Computed values

LaPdGa₃ in I4̄m2, No. 119 by r²SCAN => E_f -0.77 eV per atom
Tl₂AsF₅ in Cmcm, No. 63 by r²SCAN+rVV10 => E_f -2.12 eV per atom
TiVRu₂ in Fm3̄m, No. 225 by r²SCAN => E_f -0.55 eV per atom
RbKCoO₃ in P2₁/m, No. 11 by r²SCAN+U => E_f -1.37 eV per atom